{"compound": "the gas-phase abstraction TiCl3 + H → TiCl2 + HCl", "method": "collision-limit rate theory on ωB97M-V//ωB97X-D3(BJ)", "remark": "not checked against measurements; no saddle was found, and the real rate may be far lower; one step's saddle wasn't found in DFT", "log10 of an upper bound on the rate constant in cm³ molecule⁻¹ s⁻¹ (100 °C, high-pressure limit)": -8.7, "log10 of an upper bound on the rate constant in cm³ molecule⁻¹ s⁻¹ (200 °C, high-pressure limit)": -8.6, "log10 of an upper bound on the rate constant in cm³ molecule⁻¹ s⁻¹ (300 °C, high-pressure limit)": -8.6, "log10 of an upper bound on the rate constant in cm³ molecule⁻¹ s⁻¹ (400 °C, high-pressure limit)": -8.5}
{"compound": "amorphous InGaZnO4", "system": "Ga atom (bonded to 4 O; 3.69 Å from the defect) at interstitial H (charge -1; as H on metal; nearest metals Zn at 1.7 Å, Zn at 1.7 Å, Zn at 2.6 Å, Zn at 2.8 Å and Zn at 3.3 Å)", "method": "r²SCAN", "remark": "such values missed their lab check; a learned potential made the glass; usually not the lowest form at this charge; includes a lasting rearrangement of the glass", "quadrupole coupling C_Q of ⁷¹Ga [MHz]": -18.4, "field-gradient asymmetry η": 0.66}
{"compound": "the gas-phase ion-pair formation e⁻ + BeBr2 → BeBr⁺ + Br⁻ + e⁻", "method": "ωB97M-V//ωB97X-D3(BJ)", "remark": "not checked against measurements", "thermochemical threshold energy at 0 K [eV]": 9.98}
{"compound": "rock-salt ZnO co-doped with 4.17 at.% Li and 4.17 at.% Ga (cation basis)", "system": "stress-free, one quasi-random Zn44Li2Ga2O48 cell", "method": "r²SCAN", "remark": "not checked against measurements", "lattice constant a [Å]": 4.259}
{"compound": "amorphous HfO2 with 6.7 OH per nm²", "system": "reaction O-H* + Hf(NMe2)4 → O-Hf(NMe2)3* + HNMe2 (Hf(NMe2)4 = tetrakis(dimethylamido)hafnium) at a full inhibitor layer of 3-hexyne (bound by hexyne + H* → C6H11*; 2.5 per nm²), 1.19 nm² cell, gas at 10 Pa", "method": "transition-state theory on optB88-vdW//r2SCAN+rVV10", "remark": "not checked against measurements; a surface atom is drawn up, over an unknown barrier; an unconfirmed saddle; one patch of a glass that a learned potential made; the top may be a constrained point on the way into the layer; with estimated vibrations", "log10 of the rate constant of the reaction from the adsorbed state in s⁻¹ (250 °C)": -4.3}
{"compound": "a-SiO2 (4.1 OH/nm²)", "system": "reaction O-H* + Ru(tmm)(CO)3 → O-Ru(CO)3(tmm·H)* (Ru(tmm)(CO)3 = tricarbonyl(trimethylenemethane)ruthenium) at a full inhibitor layer of pivalic acid (bound by tBuCOOH + OH* → C5H9O2* + H2O; 2.8 per nm²), less one molecule per cell,, 1.45 nm² cell", "method": "ωB97M-V//r2SCAN+rVV10", "remark": "not checked against measurements; one patch of a glass that a learned potential made; the slab has a lower form", "reaction energy (from the separated reactants to the adsorbed products) [eV]": -0.68}
{"compound": "dissociation of adsorbed CH3C(C)C(C)CH2 into adsorbed CH2C(C)C(C)CH2 and H on O-precovered Ru(0001) (3.9 O atoms per nm²)", "system": "1.02 nm² cell", "method": "rev-vdW-DF2", "remark": "this method missed its lab check on clean surfaces' barriers; the layer rearranges into a higher form than its reference, and a lower one may exist", "activation barrier from the adsorbed reactant [eV]": 1.00, "reverse activation barrier from the separately adsorbed products [eV]": 0.74, "energy of the transition state less that on the clean surface, both relative to the gas [eV]": 0.99}
{"compound": "Ag adatom on free-standing single-layer 1H-MoS2 with a 21.8° tilt boundary of 5- and 7-fold rings containing S-S bonds", "system": "where it lands, in a periodic sheet of 120 atoms", "method": "r2SCAN+rVV10", "remark": "the cell has a second, opposite boundary; the spin state depends on the k-mesh", "highest filled level relative to the vacuum (on the atom's side) [eV]": -5.25, "lowest empty level relative to the vacuum (on the atom's side) [eV]": -5.19}
{"compound": "alpha-quartz GeO2", "space_group": "P3121", "system": "H–H defect pair (H_i–H_i), in its lowest form at each charge", "method": "HSE", "remark": "not checked against measurements", "change in formation energy at a hydrostatic volume change of -1.5% (charge 0) [meV]": 56, "change in formation energy at a hydrostatic volume change of +1.5% (charge 0) [meV]": -53, "change in formation energy at -2% biaxial strain in the (001) plane (charge 0) [meV]": 136, "change in formation energy at +2% biaxial strain in the (001) plane (charge 0) [meV]": -115, "change in formation energy at -1% strain under uniaxial stress along [100] in the most favourable orientation (charge 0) [meV]": 16, "change in formation energy at +1% strain under uniaxial stress along [100] in the most favourable orientation (charge 0) [meV]": -25}
{"compound": "FSG (SiOF) with 7 at.% F (modeled as Si36F8O68)", "system": "reaction Si-O + HCl → Si-Cl + H-O of one molecule with one Si-O bond, at one 1.63 Å bond picked for a low transition state, with the attacked Si bonded to 4 O, and the leaving O to 2 Si at an angle of 132° to the bond", "method": "rev-vdW-DF2 on r2SCAN+rVV10 geometries", "remark": "barely checked against measurements; the glass is a bond-switching model; probably about 0.2 eV too low, to judge by coupled cluster on molecules; the highest of 2 saddles", "transition-state energy (relative to the free gas and the empty glass) [eV]": 0.83, "activation barrier (from the molecule's lowest state beside the bond) [eV]": 1.26}
{"compound": "an isolated pair of neutral Tc and W atoms", "system": "lowest electronic state found, head-on collision, by centre-of-mass energy", "method": "scalar-relativistic PBE0", "remark": "not checked against measurements", "distance of closest approach (at 300 eV) [Å]": 0.937, "distance of closest approach (at 1000 eV) [Å]": 0.713, "distance of closest approach (at 3000 eV) [Å]": 0.525}
{"compound": "reaction CCCC* → 2 C2* on Si-terminated C54-TiSi2(111)", "method": "rev-vdW-DF2", "remark": "not checked against measurements; the surface itself rearranges", "reaction energy (each species adsorbed separately) [eV]": 0.14}
{"compound": "a-InGaO (In:Ga = 1:5)", "system": "O atom (bonded to 1 In and 2 Ga; 3.92 Å from the defect) at interstitial H (charge -1; as H on metal; nearest metals Ga at 1.6 Å, In at 2.5 Å, Ga at 3.0 Å, Ga at 3.2 Å and Ga at 3.5 Å)", "method": "HSE06 on r2SCAN geometries", "remark": "such values missed their lab check; a learned potential made the glass; usually not the lowest form at this charge", "quadrupole coupling C_Q of ¹⁷O [MHz]": 6.56}
{"compound": "gaseous OsO3⁻", "system": "anion of: osmium trioxide", "method": "ωB97M-V//ωB97X-D3(BJ)", "ground-state spin multiplicity": 2}
{"compound": "non-crystalline In–Ga–Zn oxide with [In]:[Ga]:[Zn] = 4:2:3", "system": "O atom (bonded to 1 In, 1 Ga and 1 Zn at 1.83 to 2.21 Å) (the lower in coupling of 2 such), defect-free, quenched sample 3", "method": "LAK on r2SCAN geometries", "remark": "such values missed their lab check; a learned potential made the glass", "quadrupole coupling C_Q of ¹⁷O [MHz]": 2.24}
{"compound": "model ruthenium native oxide, disordered RuO2 on Ru(0001), OH density 3.8 per nm²", "system": "MoOCl4 adsorbed, 1.57 nm² cell", "method": "RPBE//r2SCAN+rVV10", "remark": "not checked against measurements; includes a rearrangement of the surface; its electronic state is in doubt; one patch of a glass that a learned potential made", "molecular adsorption energy (negative if bound) [eV]": 0.35}
{"compound": "gaseous Zn(NHtBu)2⁺", "system": "doublet, cation of: bis(tert-butylamido)zinc", "method": "ωB97X-D3(BJ)", "shortest Zn-N distance (center to ligand) [Å]": 1.772, "longest Zn-N distance (center to ligand) [Å]": 1.886, "N-Zn-N angle [degrees]": 174}
{"compound": "pristine (0001) facet of β-phase Si3N4", "system": "surface Si atom (bonded to 3 N, and to C of the adsorbate; 0.1 Å below the adsorbate-free surface's top heavy atom) beside reacted SiMe3Cl (split into C3H8Si (on N and Si), H (on N) and Cl (on Si)), coverage 0.67 per nm²", "method": "HSE06 ΔSCF on r2SCAN+rVV10 geometries", "remark": "its lab check passed, but had no case like this; the surface is metastable, as it has a lower form; other products may be lower", "core-level Si 2p3/2 binding energy (from the vacuum level of the adsorbate-free surface, calibrated to one measured line) [eV]": 106.11, "core-level Si 2p3/2 binding-energy shift (relative to the substrate's own line) [eV]": -0.70}
{"compound": "free-standing (001) slab of tetragonal (P42/nmc) Hf0.5Zr0.5O2 with 6 cation layers", "system": "indexed on a 3.6 × 3.6 × 5.2 Å cell, Hf and Zr in alternate planes, with 1 × (O replaced by NH) on each face per 26 Å² cell", "method": "r2SCAN+rVV10", "remark": "not checked against measurements; sensitive to the arrangement of H", "magnitude of the difference between its faces' vacuum levels [eV]": 0.00, "change in ionisation energy from the bare film (from the bulk band edge, mean of both faces) [eV]": -1.00}
{"compound": "anatase TiO2", "space_group": "I41/amd", "system": "Fe on Ti's site, charge 0, spin 2, about D2d symmetry, nucleus: Fe with 6 O at 1.83 to 1.98 Å, part of the defect and with the most spin", "method": "DD-PBE0 on HSE06 geometries", "net spin on the atom (in its Voronoi cell) [electrons]": 3.453}
{"compound": "reaction Mo((CH3)3CNH)(NH)* → Mo((CH3)3CN)(NH)* + H* on Mo/N-terminated β-Mo2N(001)", "method": "RPBE//rev-vdW-DF2", "remark": "this method puts whole depositions too far uphill; the program warned about an electronic state", "reaction energy (each species adsorbed separately) [eV]": -0.40}
{"compound": "Rh–CF3C(O)CC(CF3)O bond cleavage in adsorbed Rh(CF3C(O)CC(CF3)O) on Rh(111), with both fragments staying adsorbed", "method": "rev-vdW-DF2", "Rh-O distance in the transition state (breaking bond) [Å]": 2.33, "magnitude of the transition state's imaginary frequency (rigid slab) [cm-1]": 37, "net Bader charge on the adsorbate in the transition state [e]": -0.73, "zero-point correction to the forward barrier [eV]": 0.01}
{"compound": "bixbyite In2O3", "system": "vacancy–H defect pair (Va_In–H_i), charge -1, spin 1/2, on the In site with 6 O at a mean 2.19 Å, about C1 symmetry, nucleus: In with 6 O at 2.09 to 2.21 Å, 2.18 Å from the atom with the most spin", "method": "DD-PBE0 on HSE06 geometries", "remark": "this charge is never the stable one", "quadrupole coupling eQVzz/h of ¹¹⁵In [MHz]": -175, "net spin on the atom (in its Voronoi cell) [electrons]": -0.008}
{"compound": "reaction Al(dmap)* → Al* + dmap* on Al/Ni-terminated NiAl(110)", "system": "dmap: 1-dimethylamino-2-propoxide", "method": "harmonic transition-state theory on r2SCAN+rVV10//rev-vdW-DF2", "remark": "the same calculation in rev-vdW-DF2 missed its lab check on barriers; DFT didn't follow the whole path", "log10 of the forward rate constant in s⁻¹ (200 °C)": -9.2, "log10 of the forward rate constant in s⁻¹ (300 °C)": -5.4, "log10 of the forward rate constant in s⁻¹ (400 °C)": -2.8, "log10 of the backward rate constant in s⁻¹ (300 °C, per site at unit coverages)": 7.3}